DFT results

Calculations on bond cleavage in N2H4* to yield NH2NH* and H* on Mo(321) with an acetylacetonate adlayer of 1.8 ligands nm⁻² (1.67 nm² cell, acac: acetylacetonate) with harmonic transition-state theory on r²SCAN+rVV10//rev-vdW-DF2 (remark: the same calculation in rev-vdW-DF2 missed its lab check on clean surfaces' barriers; the layer has a lower arrangement that the search missed) yield a log10(k1/s⁻¹), forward step, T = 200 °C of 8.8, a log10(k1/s⁻¹), forward step, T = 300 °C of 9.5, a log10(k1/s⁻¹), forward step, T = 400 °C of 10.0 and a log10 of the reverse reaction rate per site in s⁻¹ at unit coverages and 300 °C of -3.9.
With harmonic transition-state theory on optB88-vdW//rev-vdW-DF2, we obtain for the reaction CHCHCCHCHCHCC* + O* → CHCHCCCHCHCC* + OH* on Rh(100) (remark: the same calculation in rev-vdW-DF2 missed its lab check on barriers) a log10 of the forward rate constant in site⁻¹ s⁻¹ at 200 °C and unit coverages of -0.7, a log10 of the forward rate constant in site⁻¹ s⁻¹ at 300 °C and unit coverages of 1.7, a log10 of the forward rate constant in site⁻¹ s⁻¹ at 400 °C and unit coverages of 3.4 and a log10 of the reverse reaction rate per site in s⁻¹ at unit coverages and 300 °C of 2.6.
With harmonic transition-state theory on RPBE//rev-vdW-DF2, we obtain for *CH3CH(CH3)OH → *CH3CH(CH2)OH + *H on PF3*-precovered Ir(111), 2.9 PF3* nm⁻² (A = 1.03 nm²) (remark: may be too fast, as any rise to the separated fragments isn't counted) a log10(k1/s⁻¹), forward step, T = 200 °C of 1.4, a log10(k1/s⁻¹), forward step, T = 300 °C of 3.2 and a log10(k1/s⁻¹), forward step, T = 400 °C of 4.5.
Calculations on the dissociation of adsorbed SiCl4 into adsorbed SiCl3 and Cl on Ni/Si-terminated NiSi(111) with 7.8 preadsorbed Ni atoms per nm² (A = 1.16 nm²) with harmonic transition-state theory on rev-vdW-DF2 (remark: this method missed its lab check on clean surfaces' barriers; DFT didn't follow the whole path; may be too fast, as any rise to the separated fragments isn't counted) yield a log10(k1/s⁻¹), forward step, T = 200 °C of 11.3, a log10(k1/s⁻¹), forward step, T = 300 °C of 11.5, a log10(k1/s⁻¹), forward step, T = 400 °C of 11.6 and a log10 γ at 300 °C, γ = reaction probability per gas-surface collision of 0.0.